First-principles data

At the PBEsol level, tetragonal Au2CuSbSe4 (#82) (remark: doubtful: the cell and its end members may not have kept one structure) shows an energy of mixing from Cu3SbSe4 and Au3SbSe4 in the I-42m structure of 1.905 meV/atom.